Simulation summary

We ran HSE06 on r2SCAN geometries on a Zn atom (bonded to 5 O at 1.93 to 2.21 Å) in melt-quenched amorphous InGaZnO4 (quench rate 3 K/ps) (pristine, quenched model 5) (remark: such values missed their lab check; a learned potential made the glass) and found that its ⁶⁷Zn quadrupole coupling constant (C_Q) is -18.5 MHz.
When a Zn atom (bonded to 4 O; 3.05 Å from the defect) at an O vacancy (charge +2; the missing O was bonded to 1 In and 3 Zn; nearest metals Zn at 1.9 Å, In at 2.6 Å, Zn at 2.7 Å, Zn at 2.7 Å and Zn at 3.1 Å) in amorphous indium zinc oxide with an atomic In:Zn ratio of 1:3 is calculated with HSE06 on r2SCAN geometries (remark: such values missed their lab check; a learned potential made the glass), the ⁶⁷Zn quadrupole coupling constant (C_Q) is 36.6 MHz.
When a Zn atom (bonded to 4 O; 3.73 Å from the defect) at an O vacancy holding two H (charge +2; as one H on metal and a hydroxyl; the missing O was bonded to 3 In and 1 Zn; nearest metals Zn at 1.9 Å, In at 2.2 Å, In at 2.2 Å, In at 2.7 Å and Zn at 3.3 Å) in amorphous indium zinc oxide with an atomic In:Zn ratio of 1:1 is calculated with r²SCAN (remark: such values missed their lab check; a learned potential made the glass; the structure isn't a minimum in HSE06), the ⁶⁷Zn quadrupole coupling constant (C_Q) is 20.6 MHz and the ηQ is 0.78.
When a Zn atom (bonded to 5 O; to 4 O without the defect; 2.94 Å from the defect) at an O vacancy (charge 0; the missing O was bonded to 2 In and 1 Ga; nearest metals Ga at 1.6 Å, In at 1.9 Å, In at 2.6 Å, Zn at 2.7 Å and Zn at 2.9 Å) in amorphous indium gallium zinc oxide with an atomic ratio of In:Ga:Zn = 2:1:1 is calculated with LAK on r2SCAN geometries (remark: such values missed their lab check; a learned potential made the glass), the ⁶⁷Zn quadrupole coupling constant (C_Q) is 14.2 MHz.
We ran r²SCAN on a Zn atom (bonded to 4 O; 2.79 Å from the defect) at interstitial H (charge +1; as a hydroxyl; nearest metals Zn at 2.3 Å, Zn at 2.4 Å, Zn at 2.5 Å, Zn at 2.6 Å and In at 2.7 Å) in amorphous In-Ga-Zn oxide (In:Ga:Zn = 1:1:4) (remark: such values missed their lab check; a learned potential made the glass; the sign means little, as η is near 1) and found that its ⁶⁷Zn quadrupole coupling constant (C_Q) is -9.0 MHz and its ηQ is 0.99.
We ran LAK on r2SCAN geometries on a Zn atom (bonded to 5 O; 3.79 Å from the defect) at an O vacancy (charge 0; the missing O was bonded to 1 Ga and 2 Zn; nearest metals Zn at 1.6 Å, Ga at 1.6 Å, Zn at 2.2 Å, Zn at 2.6 Å and Ga at 3.3 Å) in amorphous indium gallium zinc oxide with an atomic ratio of In:Ga:Zn = 1:3:6 (remark: such values missed their lab check; a learned potential made the glass) and found that its ⁶⁷Zn quadrupole coupling constant (C_Q) is -5.6 MHz.
We ran LAK on r2SCAN geometries on a Zn atom (bonded to 4 O; to 5 O without the defect; 3.42 Å from the defect) at interstitial H (charge -1; as a hydroxyl; nearest metals Zn at 2.3 Å, In at 2.6 Å, In at 2.8 Å, Zn at 2.9 Å and In at 2.9 Å) in amorphous In-Ga-Zn oxide (In:Ga:Zn = 5:1:6) (remark: such values missed their lab check; a learned potential made the glass; it may ionize in a larger cell; metals trap two of the electrons, and in HSE06 such forms are almost never as stable as charge +1) and found that its ⁶⁷Zn quadrupole coupling constant (C_Q) is 33.0 MHz.
We ran HSE06 on r2SCAN geometries on a Zn atom (neighbours O at 1.91, 1.96 and 1.99 Å; H at 1.69 Å; nearest metal Zn at 2.87 Å; 1.69 Å from the defect) at interstitial H (charge -1; as H on metal; nearest metals Zn at 1.7 Å, Zn at 1.7 Å, Zn at 2.7 Å, In at 2.9 Å and Zn at 3.0 Å) in amorphous indium gallium zinc oxide with an atomic ratio of In:Ga:Zn = 1:1:2 (remark: such values missed their lab check; a learned potential made the glass; usually not the lowest form at this charge) and found that its ⁶⁷Zn quadrupole coupling constant (C_Q) is -17.3 MHz and its ηQ is 0.53.
We ran HSE06 on r2SCAN geometries on a Zn atom (neighbours O at 1.89, 1.95 and 1.99 Å; H at 1.76 Å; nearest metal Zn at 2.77 Å; 1.76 Å from the defect) at an O vacancy holding one H (charge -1; as H on metal; the missing O was bonded to 2 In and 1 Zn; nearest metals In at 1.6 Å, In at 2.1 Å, In at 2.2 Å, Zn at 2.6 Å and Zn at 3.1 Å) in amorphous In-Ga-Zn oxide (In:Ga:Zn = 3:1:1) (remark: such values missed their lab check; a learned potential made the glass; it may ionize in a larger cell; metals trap two of the electrons, and in HSE06 such forms are almost never as stable as charge +1) and found that its ⁶⁷Zn quadrupole coupling constant (C_Q) is -25.3 MHz and its ηQ is 0.79.
When a Zn atom (bonded to 4 O at 1.94 to 2.19 Å) in amorphous Ga-Zn oxide (Ga:Zn = 1:5) (defect-free, quenched sample 1) is calculated with r2SCAN with semicore states (remark: such values missed their lab check; a learned potential made the glass), the ⁶⁷Zn quadrupole coupling constant (C_Q) is 23.9 MHz.
We ran LAK on r2SCAN geometries on a Zn atom (bonded to 4 O; 2.42 Å from the defect) at interstitial H (charge -1; as a hydroxyl; nearest metals Zn at 2.4 Å, Ga at 2.5 Å, In at 2.6 Å, In at 2.7 Å and In at 2.8 Å) in amorphous In-Ga-Zn oxide (In:Ga:Zn = 5:1:3) (remark: such values missed their lab check; a learned potential made the glass; metals trap two of the electrons, and in HSE06 such forms are almost never as stable as charge +1) and found that its ⁶⁷Zn quadrupole coupling constant (C_Q) is 24.1 MHz.
We ran LAK on r2SCAN geometries on a Zn atom (with a share of the trapped electrons; neighbours O at 1.97, 1.99 and 2.00 Å; nearest metal Zn at 2.61 Å; 2.11 Å from the defect) at an O vacancy (charge 0; the missing O was bonded to 4 Zn; nearest metals Zn at 1.4 Å, Zn at 1.7 Å, Zn at 2.1 Å, Zn at 2.5 Å and Zn at 3.6 Å) in amorphous In-Zn oxide (In:Zn = 1:5) (remark: such values missed their lab check; a learned potential made the glass) and found that its ⁶⁷Zn quadrupole coupling constant (C_Q) is 9.7 MHz and its ηQ is 0.54.
When a Zn atom (bonded to 4 O; 2.82 Å from the defect) at interstitial H (charge +1; as a hydroxyl; nearest metals Zn at 2.4 Å, Zn at 2.5 Å, In at 2.6 Å, Ga at 2.6 Å and In at 2.7 Å) in amorphous indium gallium zinc oxide with an atomic ratio of In:Ga:Zn = 1:3:2 is calculated with r²SCAN (remark: such values missed their lab check; a learned potential made the glass), the ⁶⁷Zn quadrupole coupling constant (C_Q) is 23.0 MHz and the ηQ is 0.77.